First-principles data

With GGA-PBEsol, we obtain for substitutional As on the N site in δ-titanium nitride (1 in 16) a substitution energy of 5.9 eV. With GGA-PBEsol, we obtain for a neutral Ti vacancy in Co1 Ni1 Si8 Ti2 (#65) (24-atom cell) a density of states within about 0.4 eV of the Fermi level of 0.425 states/eV per atom. Calculations on the (11-20) surface of ZrNbCN (R3m) (4.8 Å film) with rev-vdW-DF2 (remark: doubtful: it includes the strain energy of another functional's geometry) yield a surface energy of 3.2 J/m². With PW91, we obtain for Cs1 I6 Rb1 Sn1 (#216) a calculated widest gap near the Fermi level of 1.956 eV and a calculated gap between filled and empty levels of 0.000 eV. Calculations on ordered In0.25Ga0.75As0.5Sb0.5 (#8) with GGA-PBEsol yield a bulk modulus of 56 GPa. With vdW-DF-cx, we obtain for N2 Ta1 V1 (#150) a density of states within about 0.4 eV of the Fermi level of 0.234 states/eV per atom. Calculations on C2 Hf2 N1 Zr1 (#12) with WC yield a density of states within about 0.4 eV of the Fermi level of 0.210 states/eV per atom. With EAM (force field), we obtain for a (001)-oriented Fe1 Ni1 surface (#51) (4.3 Å film) (remark: doubtful) a surface energy of 1.7 J/m². Calculations on a sheet of PdPtTe2S2 with GGA-PBEsol yield an ionization energy of 5.0 eV. With MACE-MPA-0 (machine-learned potential), we obtain for Ge1 O6 Ti2 (#5) (remark: doubtful: the cell and its end members may not have kept one structure) an energy of mixing from TiO2 and GeO2 in the P3221 structure of -7.790 meV/atom. Calculations on ordered Zn0.75Cd0.25S0.5Se0.25Te0.25 (#8) with r²SCAN yield a volume of 24 Å³ per atom. With GGA-PBE, we obtain for a (100)-oriented Cu3 Sc1 surface (#139) (7.9 Å film) a mean distance to the nearest neighbour of 2.627 Å, a distance between the film's outermost nuclei of 6.181 Å and a shortest distance between two atoms of 2.598 Å. Calculations on a slab model of the (0001) surface of yttrium oxide (about 10 Å thick) with HSE06@PBE yield a calculated smallest direct gap of 3.980 eV. With PBE+D3(BJ), we obtain for Ca8Bi4SO (Cmmm) a calculated band gap of 0.8 eV. Calculations on a 2D slab of indium(III) bromide (#12) (1 layer) with LAK yield an ionization energy of 7.7 eV. Calculations on substitutional Hf in titanium (#225) (1 in 27) with GGA-PBEsol yield a density of states within about 0.4 eV of the Fermi level of 1.626 states/eV per atom.